Calculated properties

| Formula | Case | Method | Remark | pre-reaction complex (PRC) formation energy from the free gas molecule and the empty glass host [eV] |
|---|---|---|---|---|
| SiO2 in a low-density amorphous state | reaction Si-O + H2 → Si-H + H-O of one molecule with one Si-O bond, at one 1.61 Å bond picked as typical, with the attacked Si bonded to 4 O, and the leaving O to 2 Si at an angle of 146° to the bond | r2SCAN+rVV10 | not checked against measurements; the glass is a bond-switching model | -0.10 |